DFT results

crystal, space group, system, method, remark, result
RhAl, Pm-3m, "iridium diffusion via vacancies, occupying the Rh lattice site, associated with a missing Rh atom", DFT-r2SCAN, -, Bader charge on Ir in the most stable configuration -3.29 e; magnetic moment of the iridium atom in the minimum-energy configuration 0 Bohr magnetons; ΔV_rel (ground state) -3.7 Å3; shortest Ir-Al distance in the lowest-energy state 2.56 Å; shortest Ir-Rh distance in the lowest-energy state 2.97 Å
Nb2N, P-31m, "Ir on N's site, the lowest of the inequivalent sites", DFT-r2SCAN, -, q_Bader(Ir) -1.93 e; local magnetic moment on Ir 0 Bohr magnetons; trace of the relaxation volume tensor 16.9 Å3; d_min(Ir-Nb) 2.34 Å
"p(2×2)-O/Ir(111) (0.25 ML, fcc hollow)", -, "surface Ir atom (bonded to 9 Ir, and to N of the adsorbate; 1.2 Å below the adsorbate-free surface's top heavy atom) beside intact adsorbed NH, surface concentration Γ = 0.98 nm⁻²", r²SCAN on r²SCAN+rVV10 geometries, -, "ground-state QTAIM charge of Ir 0.16 e; net Bader charge of the core-ionized iridium atom, core-hole charge included 0.00 e"
an extra Ir atom in amorphous La2O3, -, "charge +1, mean over cells", DFT-r2SCAN, a learned potential made the glass, Bader charge of Ir in the initial-state minimum before the hop 0.36 e; M_tot at the migration IS 0.7 Bohr magnetons; minimum Ir–neighbour separation at the beginning of the migration path 1.98 Å; distortion energy of the amorphous matrix in the initial state of migration -0.04 eV